Relaxed structures from a DFT study of the etch step (*Ge)2GeF2 + HCl(g) → (*Ge)GeClF2 + *GeH (HCl breaking the Ge-Ge back bond; once the site has reacted with 1 F2) on Ge(111), with one F on each top Ge atom

They can include metastable forms and reference structures, such as a clean host or a free molecule. Learned potentials proposed many of the starting structures, and made any amorphous part.

A slab (ClF11Ge54H10), relaxed in r2SCAN+rVV10 with the first 27 atoms held:
76
Lattice="11.9997 0 0 -5.9999 10.3921 0 0 0 25" pbc="T T F"
H 0 0 6
H 4 0 6
H 8 0 6
H -2 3.464 6
H 2 3.464 6
H 6 3.464 6
H -4 6.928 6
H 0 6.928 6
H 4 6.928 6
Ge 0 0 7.541
Ge 4 0 7.541
Ge 8 0 7.541
Ge -2 3.464 7.541
Ge 2 3.464 7.541
Ge 6 3.464 7.541
Ge -4 6.928 7.541
Ge 0 6.928 7.541
Ge 4 6.928 7.541
Ge 0 2.309 8.358
Ge 4 2.309 8.358
Ge 8 2.309 8.358
Ge -2 5.773 8.358
Ge 2 5.773 8.358
Ge 6 5.773 8.358
Ge -4 9.237 8.358
Ge 0 9.237 8.358
Ge 4 9.237 8.358
Ge 3.995 2.196 10.728
Ge -0.008 2.33 10.794
Ge 8.002 2.318 10.782
Ge -1.997 5.792 10.793
Ge 2.019 5.772 10.804
Ge 5.981 5.79 10.811
Ge -4.045 9.209 10.818
Ge 0.045 9.213 10.805
Ge 4.025 9.236 10.828
Ge 4.005 4.479 11.441
Ge 1.979 1.143 11.592
Ge 6.016 1.144 11.586
Ge 9.997 1.169 11.612
Ge 0.006 4.642 11.618
Ge 7.994 4.631 11.577
Ge -1.993 8.111 11.595
Ge 2.047 8.078 11.7
Ge 5.983 8.078 11.798
F 4.08 6.265 13.6
Ge 4.011 4.457 13.844
Ge 2.029 1.314 14.027
Ge 5.97 1.294 14.019
Ge 8.025 4.71 14.009
Ge -1.989 8.195 14.032
Ge 9.987 1.234 14.053
Ge -0.028 4.738 14.071
Ge 1.97 8.234 14.174
Ge 6.076 8.24 14.347
Ge 3.995 0.115 14.787
Ge 7.934 0.176 14.822
Ge -2.005 3.541 14.809
Ge 1.977 3.614 14.821
Ge 6.04 3.589 14.801
Ge 0.049 0.227 14.851
Ge -3.904 6.974 14.861
Ge -0.021 7.041 14.851
Ge 3.971 7.666 15.428
F 3.933 6.091 16.173
F 3.991 0.076 16.521
F 7.82 0.341 16.544
F -2.03 3.515 16.541
F 2.063 3.566 16.547
F 5.987 3.573 16.529
F -3.523 6.628 16.523
F 0.006 0.591 16.556
F -0.062 6.983 16.583
F 3.804 8.737 16.795
Cl 6.659 8.29 17.856
H 5.781 9.213 18.024

A slab (ClF11Ge54H10), relaxed in r2SCAN+rVV10 with the first 27 atoms held:
76
Lattice="11.9997 0 0 -5.9999 10.3921 0 0 0 25" pbc="T T F"
H 0 0 6
H 4 0 6
H 8 0 6
H -2 3.464 6
H 2 3.464 6
H 6 3.464 6
H -4 6.928 6
H 0 6.928 6
H 4 6.928 6
Ge 0 0 7.541
Ge 4 0 7.541
Ge 8 0 7.541
Ge -2 3.464 7.541
Ge 2 3.464 7.541
Ge 6 3.464 7.541
Ge -4 6.928 7.541
Ge 0 6.928 7.541
Ge 4 6.928 7.541
Ge 0 2.309 8.358
Ge 4 2.309 8.358
Ge 8 2.309 8.358
Ge -2 5.773 8.358
Ge 2 5.773 8.358
Ge 6 5.773 8.358
Ge -4 9.237 8.358
Ge 0 9.237 8.358
Ge 4 9.237 8.358
Ge 3.993 2.192 10.726
Ge -0.011 2.326 10.795
Ge 8.007 2.316 10.787
Ge -1.995 5.789 10.791
Ge 2.019 5.77 10.803
Ge 5.98 5.785 10.809
Ge -4.048 9.206 10.816
Ge 0.046 9.216 10.8
Ge 4.024 9.237 10.83
Ge 4.005 4.474 11.438
Ge 1.977 1.14 11.591
Ge 6.015 1.146 11.584
Ge 9.999 1.165 11.634
Ge 0.007 4.639 11.617
Ge 7.996 4.632 11.578
Ge -1.992 8.111 11.579
Ge 2.043 8.077 11.692
Ge 5.979 8.071 11.795
F 4.059 6.26 13.589
Ge 4.005 4.454 13.84
Ge 2.02 1.304 14.024
Ge 5.968 1.298 14.016
Ge 8.029 4.707 14.012
Ge -1.986 8.198 14.011
Ge 9.993 1.224 14.087
Ge -0.025 4.737 14.069
Ge 1.962 8.238 14.16
Ge 6.061 8.225 14.341
Ge 3.993 0.115 14.776
Ge 7.923 0.174 14.83
Ge -2 3.541 14.814
Ge 1.975 3.603 14.82
Ge 6.037 3.594 14.798
Ge -3.901 6.982 14.839
Ge -0.024 7.043 14.841
Ge 0.058 0.202 14.876
Ge 3.951 7.665 15.423
F 3.874 6.089 16.163
F 3.986 0.05 16.51
F 7.768 0.339 16.548
F -2.031 3.552 16.546
F 2.063 3.558 16.545
F 5.995 3.595 16.527
F -3.479 6.703 16.516
F 0.096 0.493 16.584
F -0.076 6.993 16.573
F 3.742 8.763 16.756
H 7.31 7.295 18.013
Cl 6.226 7.983 17.967

A slab (ClF11Ge54H10), relaxed in r2SCAN+rVV10 with the first 27 atoms held:
76
Lattice="11.9997 0 0 -5.9999 10.3921 0 0 0 25" pbc="T T F"
H 0 0 6
H 4 0 6
H 8 0 6
H -2 3.464 6
H 2 3.464 6
H 6 3.464 6
H -4 6.928 6
H 0 6.928 6
H 4 6.928 6
Ge 0 0 7.541
Ge 4 0 7.541
Ge 8 0 7.541
Ge -2 3.464 7.541
Ge 2 3.464 7.541
Ge 6 3.464 7.541
Ge -4 6.928 7.541
Ge 0 6.928 7.541
Ge 4 6.928 7.541
Ge 0 2.309 8.358
Ge 4 2.309 8.358
Ge 8 2.309 8.358
Ge -2 5.773 8.358
Ge 2 5.773 8.358
Ge 6 5.773 8.358
Ge -4 9.237 8.358
Ge 0 9.237 8.358
Ge 4 9.237 8.358
Ge 3.998 2.238 10.746
Ge 0.001 2.323 10.798
Ge 8.017 2.315 10.79
Ge -2.002 5.784 10.793
Ge 2.006 5.777 10.795
Ge 5.982 5.778 10.813
Ge -4.062 9.217 10.834
Ge 0.005 9.235 10.772
Ge 4.002 9.236 10.819
Ge 3.994 4.523 11.501
Ge 6.021 1.149 11.579
Ge 1.996 1.155 11.613
Ge 10.012 1.159 11.633
Ge 0.005 4.636 11.615
Ge 7.997 4.625 11.605
Ge -2.006 8.106 11.574
Ge 1.988 8.095 11.617
Ge 5.947 8.059 11.788
F 4.772 6.163 13.826
Ge 4.163 4.463 13.916
Ge 6.115 1.135 14.011
Ge 8.053 4.67 14.049
Ge -1.953 8.175 14.002
Ge 10.076 1.193 14.088
Ge 2.135 1.369 14.052
Ge 0.005 4.715 14.066
Ge 1.981 8.131 14.055
Ge 6.143 8.227 14.341
H 3.168 7.289 14.451
Ge 8.087 0.017 14.842
Ge 4.071 0.084 14.778
Ge 6.134 3.404 14.815
Ge -1.959 3.508 14.819
Ge -3.848 6.968 14.825
Ge -0.005 7.021 14.809
Ge 0.168 0.21 14.853
Ge 2.058 3.695 14.851
F 4.105 6.018 16.341
Ge 4.865 7.59 16.389
F 4.047 0.037 16.512
F 7.822 0.26 16.536
F 6.067 3.412 16.545
F -3.594 6.818 16.539
F -0.032 7.001 16.543
F 0.104 0.261 16.594
F -1.971 3.505 16.553
F 2.058 3.609 16.577
F 3.501 8.641 16.613
Cl 5.924 7.643 18.202

A slab (ClF11Ge54H10), relaxed in r2SCAN+rVV10 with the first 27 atoms held:
76
Lattice="11.9997 0 0 -5.9999 10.3921 0 0 0 25" pbc="T T F"
H 0 0 6
H 4 0 6
H 8 0 6
H -2 3.464 6
H 2 3.464 6
H 6 3.464 6
H -4 6.928 6
H 0 6.928 6
H 4 6.928 6
Ge 0 0 7.541
Ge 4 0 7.541
Ge 8 0 7.541
Ge -2 3.464 7.541
Ge 2 3.464 7.541
Ge 6 3.464 7.541
Ge -4 6.928 7.541
Ge 0 6.928 7.541
Ge 4 6.928 7.541
Ge 0 2.309 8.358
Ge 4 2.309 8.358
Ge 8 2.309 8.358
Ge -2 5.773 8.358
Ge 2 5.773 8.358
Ge 6 5.773 8.358
Ge -4 9.237 8.358
Ge 0 9.237 8.358
Ge 4 9.237 8.358
Ge 4.014 2.241 10.754
Ge 0.013 2.325 10.792
Ge 8.016 2.323 10.791
Ge -2.005 5.776 10.798
Ge 2.012 5.772 10.794
Ge 5.991 5.778 10.827
Ge -4.068 9.214 10.836
Ge -0.013 9.233 10.758
Ge 3.996 9.239 10.81
Ge 4.005 4.527 11.53
Ge 6.036 1.135 11.585
Ge 2.006 1.153 11.606
Ge 10.017 1.167 11.603
Ge 0.01 4.634 11.616
Ge 7.998 4.624 11.646
Ge -2.013 8.099 11.575
Ge 1.971 8.099 11.568
Ge 5.932 8.064 11.797
Ge 4.168 4.385 13.949
Ge 6.13 1.119 14.019
Ge 10.08 1.22 14.043
Ge 2.143 1.337 14.042
Ge 2.002 8.133 13.983
Ge -1.936 8.158 14
Ge 0.018 4.709 14.068
Ge 8.042 4.689 14.108
F 4.69 6.101 14.052
H 3.25 7.362 14.303
Ge 6.121 8.269 14.345
Ge 4.085 0.065 14.779
Ge -1.955 3.519 14.821
Ge -3.861 7.005 14.847
Ge 0.034 7.02 14.791
Ge 2.125 10.389 14.785
Ge 0.151 0.245 14.852
Ge 6.156 3.362 14.866
Ge 2.049 3.647 14.856
Ge 5.103 7.352 16.421
F 4.059 0.023 16.512
F 5.754 5.735 16.475
F -0.019 7.019 16.526
F 2.105 10.378 16.52
F 0.077 0.438 16.574
F 6.102 3.086 16.57
F -1.94 3.473 16.553
F 2.055 3.581 16.585
F -3.628 6.975 16.567
Cl 3.087 7.083 17.062
F 5.9 8.148 17.707

A slab (ClF11Ge54H10), relaxed in r2SCAN+rVV10 with the first 27 atoms held:
76
Lattice="11.9997 0 0 -5.9999 10.3921 0 0 0 25" pbc="T T F"
H 0 0 6
H 4 0 6
H 8 0 6
H -2 3.464 6
H 2 3.464 6
H 6 3.464 6
H -4 6.928 6
H 0 6.928 6
H 4 6.928 6
Ge 0 0 7.541
Ge 4 0 7.541
Ge 8 0 7.541
Ge -2 3.464 7.541
Ge 2 3.464 7.541
Ge 6 3.464 7.541
Ge -4 6.928 7.541
Ge 0 6.928 7.541
Ge 4 6.928 7.541
Ge 0 2.309 8.358
Ge 4 2.309 8.358
Ge 8 2.309 8.358
Ge -2 5.773 8.358
Ge 2 5.773 8.358
Ge 6 5.773 8.358
Ge -4 9.237 8.358
Ge 0 9.237 8.358
Ge 4 9.237 8.358
Ge 4.004 2.244 10.742
Ge -0.001 2.321 10.795
Ge 8.015 2.315 10.786
Ge -2.002 5.782 10.794
Ge 2.009 5.775 10.797
Ge 5.985 5.778 10.814
Ge -4.057 9.212 10.832
Ge 0.006 9.222 10.778
Ge 3.996 9.24 10.817
Ge 4 4.528 11.511
Ge 6.021 1.142 11.562
Ge 2.002 1.154 11.588
Ge 10.007 1.162 11.633
Ge 0.006 4.633 11.611
Ge 7.997 4.622 11.607
Ge -2.008 8.099 11.594
Ge 1.996 8.088 11.634
Ge 5.939 8.065 11.775
Ge 4.162 4.444 13.925
F 4.748 6.148 13.931
Ge 6.118 1.118 13.984
Ge 2.151 1.359 14.013
Ge -1.957 8.159 14.03
Ge 10.071 1.197 14.086
Ge 0.002 4.708 14.06
Ge 8.041 4.666 14.051
Ge 1.988 8.131 14.079
Ge 6.152 8.255 14.308
H 3.172 7.309 14.536
Ge 8.083 0.022 14.847
Ge 4.076 0.08 14.771
Ge 0.181 0.239 14.82
Ge 6.136 3.374 14.806
Ge -1.966 3.51 14.816
Ge 2.05 3.667 14.826
Ge -3.875 6.963 14.831
Ge 0.003 7.009 14.816
Ge 4.94 7.766 16.414
F 4.053 0.072 16.504
F 7.752 0.284 16.526
F 6.084 3.325 16.536
F -1.974 3.514 16.549
F 0.16 0.364 16.554
F 2.047 3.546 16.554
F -3.742 6.808 16.556
F -0.019 6.968 16.55
F 3.676 8.943 16.609
Cl 4.046 5.892 16.937
F 6.003 8.119 17.703
